Computed values

Q: What does DFT-r2SCAN give for rhombohedral In<sub>3</sub>Ga<sub>3</sub>Sn in R-3?
A: The mean Bader charge (In) is 0.08 e, the mean Bader charge (Ga) is -0.06 e and the mean Bader charge (Sn) is -0.06 e.

Task: estimate the DFT-r2SCAN result for tetragonal BaPdCu<sub>5</sub>P<sub>2</sub> in P4/mmm.
Answer: shear modulus 25.5 GPa, Young's modulus 69.0 GPa, Poisson ratio 0.36, density 6.94 g/cm³, hydrostatic bulk modulus 79.5 GPa and universal anisotropy index 5.6